Computed values

| crystal | symmetry | system | theory | result |
|---|---|---|---|---|
| wurtzite GaN alloyed with Li and Nb at 8.33% and 8.33% of the cation sites, respectively | - | no applied stress, one quasirandom Ga40Li4Nb4N48 supercell, lowest-energy route found for polarity inversion of 48 f.u., path unconstrained | r2SCAN+rVV10 | transition-state volume per cation 23.47 Å³; c/a at the transition state 1.599; calculated bandgap energy (at the transition state) 1.22 eV |
| GaAs (gallium arsenide) | F-43m | under [100] uniaxial compressive stress | r2SCAN meta-GGA | stored elastic energy at 24% strain in compression 261.1 meV/atom; stored elastic energy at 26% strain in compression 294.2 meV/atom; stored elastic energy at 28% strain in compression 327.2 meV/atom |